DFT results

r²SCAN+rVV10 gives a single B adatom on the Ag(111) surface an adatom–Ag bond length (shortest) at the most stable site of 2.09 Å, an adatom z coordinate at its ground-state site, with the clean surface's topmost atom at z = 0 of 1.13 Å, a net Bader charge at the lowest-energy adsorption site of 0.07 e, an abs(ms) of the adatom from Hirshfeld partitioning, lowest-energy adsorption site of 0.00 Bohr magnetons and an energy of the hcp hollow relative to the fcc hollow of 0.002 eV.